DFT results

## PbCuF6 in P-1
r2SCAN results
net magnetic moment μ: 0.12 Bohr magnetons per atom

## Mn2AlNbO6 in R3
r2SCAN+U results
net magnetic moment μ: 0.00 Bohr magnetons per atom

## LaPaSe4 in P2/m
r2SCAN+rVV10 results
net magnetic moment μ: 0.00 Bohr magnetons per atom

## Mn3SbTe2 in P63/mmc
r2SCAN results
net magnetic moment μ: 0.67 Bohr magnetons per atom

## OsIrBe2 in Fm-3m
PBE results
net magnetic moment μ: 0.00 Bohr magnetons per atom

## Pd2OCl2 in I41/amd
HSE06 results
net magnetic moment μ: 0.00 Bohr magnetons per atom

## LiCuS in Pnma
r2SCAN results
net magnetic moment μ: 0.00 Bohr magnetons per atom

## CsSbF6 in R-3m
PBE0 results
net magnetic moment μ: 0.00 Bohr magnetons per atom

## MoNiBe in Cmcm
r2SCAN results
net magnetic moment μ: 0.00 Bohr magnetons per atom

## K2TcI6 in P21/c
r2SCAN results
net magnetic moment μ: 0.00 Bohr magnetons per atom

## Lu2ScIr2Ga3 in P-6m2
PBE results
net magnetic moment μ: 0.00 Bohr magnetons per atom

## CaThF5 in P212121
r2SCAN results
net magnetic moment μ: 0.00 Bohr magnetons per atom